First-principles data

elemental silicon, V_Si-V_Si complex, charge +1, spin 1/2, about C2h symmetry, nucleus: Si with 4 Si at 2.34 to 2.38 Å, 3.86 Å from the atom with the most spin, mean of 4 alike / DD-PBE0 on HSE06 geometries (remark: the ground state is unsure; not the lowest state that a search found; the isotropic part lacks core polarization) / isotropic ²⁹Si hyperfine coupling a: -17.0 MHz / axial ²⁹Si hyperfine coupling b (A∥ = a + 2b): -1.83 MHz